Computed values

crystal; system; theory; remark; ¹⁷O C_Q [MHz]
InGaZnO4 quenched into the amorphous state at 3 K ps⁻¹; "O atom (bonded to 1 In and 2 Ga; 1.71 Å from the defect) at interstitial H (charge -1; as a hydroxyl; nearest metals Ga at 2.3 Å, Ga at 2.5 Å, In at 2.7 Å, In at 2.9 Å and Ga at 2.9 Å)"; HSE06 on r2SCAN geometries; "such values missed their lab check; a learned potential made the glass; it may ionize in a larger cell; metals trap two of the electrons, and in HSE06 such forms are almost never as stable as charge +1; includes a lasting rearrangement of the glass"; 5.07